* tetragonal ZrO2(100)/rhombohedral Sb2Te2Se(0001), lattice match 2: r²SCAN+rVV10 work of separation per unit area 0.475 J m⁻², minimum interfacial distance 3.17 Å, interfacial dipole 0.374 eV
* tetragonal In(101)/cubic Al(111): r²SCAN+rVV10 work of separation per unit area 1.18 J m⁻², minimum interfacial distance 2.86 Å, interfacial contact potential -0.132 eV